DFT results

HfO₂:(Ta,N) in the polar Pca2₁ phase, 6.25% cation-site Ta and 3.12% anion-site N, stress-free, one quasi-random Hf30Ta2O62N2 cell; DFT (PBEsol); mean static dielectric constant at fixed strain 23.2; ε_11^S (static, a = long axis) 20.5; κ along b (static, fixed strain) 25.5; ε_cc(0) at fixed strain, c being the polar axis 23.7
(Y,Gd):Hf₀.₅Zr₀.₅O₂, tetragonal P42/nmc, 6.25% Y plus 6.25% Gd cation-site substitution with compensating vacancies on 3.12% of O sites, stress-free, one quasi-random Hf14Zr14Y2Gd2O62 cell; r2SCAN+rVV10 (remark: this method missed its lab check; the tetragonal cell is distorted, and is tetragonal only on average; nearer to cubic than to tetragonal); mean static dielectric constant at fixed strain 29.3; ε_min^S (static, smallest principal value) 25.4; intermediate principal component of the static permittivity tensor (clamped) 29.9; largest principal static relative permittivity ε^S 32.7
P21/c monoclinic phase of ZrO₂ with Lu dopants at 6.25% of cation sites and charge-neutralizing O vacancies at 1.56% of sites, stress-free, one quasi-random Zr30Lu2O63 cell; r2SCAN+rVV10; mean static dielectric constant at fixed strain 19.3; ε_min^S (static, smallest principal value) 16.0; intermediate principal component of the static permittivity tensor (clamped) 20.3; largest principal static relative permittivity ε^S 21.7
P21/c monoclinic phase of HfO₂ with Al dopants at 18.8% of cation sites and charge-neutralizing O vacancies at 4.69% of sites, stress-free, one quasi-random Hf26Al6O61 cell; HSE06 hybrid DFT; mean static dielectric constant at fixed strain 16.2; ε_min^S (static, smallest principal value) 14.6; intermediate principal component of the static permittivity tensor (clamped) 16.8; largest principal static relative permittivity ε^S 17.1
Mo-doped m-ZrO₂ (space group P21/c), 12.5% Mo and 6.25% charge-compensating vacancies on the cation sites, stress-free, one quasi-random Zr26Mo4O64 cell; DFT (PBEsol); mean static dielectric constant at fixed strain 22.8; ε_min^S (static, smallest principal value) 18.3; intermediate principal component of the static permittivity tensor (clamped) 24.8; largest principal static relative permittivity ε^S 25.5
perovskite compound KNbO₃, (001) film at -2% biaxial strain, space group P4mm, pseudocubic axes a ≤ b, single domain at 0 K and fixed strain; r2SCAN+rVV10 with PBEsol's Born charges and ε∞ (remark: this method missed its lab check; the cell is polar, so this may be a frozen ferroelectric's response); mean static relative permittivity 222; static ε_r perpendicular to the film surface 14.4; a-axis static dielectric constant 324; zero-frequency dielectric constant for E ∥ b 327; ε_c(0) 14.4
TiO₂:Ce (rutile, 4 Ce_Ti in 8 f.u.), one quasi-random cell, stress-free, space group P1, the ideal rutile cell's axes a ≤ b, single domain at 0 K and fixed strain; r2SCAN+rVV10 with PBEsol's Born charges and ε∞ (remark: this method missed its lab check; the rutile cell is partly reconstructed; the cell is polar, so this may be a frozen ferroelectric's response; undoped rutile TiO2 comes out much too soft); mean static relative permittivity 35.8; a-axis static dielectric constant 33.8; zero-frequency dielectric constant for E ∥ b 33.6; ε_c(0) 39.9
polar orthorhombic (Pca21) HfO2 with Gd on 12.5% of the cation sites and compensating vacancies on 3.12% of the O sites, stress-free, one quasi-random Hf28Gd4O62 cell; DFT-LDA; mean static dielectric constant at fixed strain 22.7; ε_11^S (static, a = long axis) 19.9; κ along b (static, fixed strain) 23.2; ε_cc(0) at fixed strain, c being the polar axis 24.9